First-principles data

With DFT-r2SCAN, we obtain for Au$_{2}$Cs$_{3}$I in C2/m, No. 12 (chemically ordered, C2/m) a volume per atom of 52.0 Å3/atom.